Calculated properties

| compound | symmetry | theory | volume [Å³ per atom] |
|---|---|---|---|
| BaSrYSbO6 | I-4 | r2SCAN | 15 |